Crystal	Space group	Functional	Result
HgCdS2	P3m1	r2SCAN+rVV10	net spin moment 0.0 μB per atom
Tl2Ca2SnS4	P-3m1	r2SCAN+rVV10	density ρ 5.25 g/cm^3; energy relative to competing phases 53 meV per atom; E_coh per atom 4.08 eV/atom
natrochalcite-type NaNi2H3S2O10	-	r2SCAN+U	density ρ 3.46 g/cm^3; energy relative to competing phases -8 meV per atom
Ba1 Ir4 Os2 P2	P4/mmm	DFT-r2SCAN	computed E_gap 0.0 eV
C1 Hf1 Nb6	I4/mmm	r2SCAN+rVV10	atomic volume 17 Å³ per atom
B2 C7 Cr2 V7	Cmmm	DFT-PBE	atomic volume 9 Å³ per atom
CdPoO3	R3c	DFT-HSE06	computed lowest direct bandgap 3.77 eV
B2 Ba3 Mo1 O9	Cm	DFT-r2SCAN	heat of formation -2.9 eV/atom